Simulation summary

formula; space group; functional; density of states within about 0.2 eV of the Fermi energy [states/eV per atom]
tetragonal IrRhNiAl3; P4mm, #99; PBE; 0.440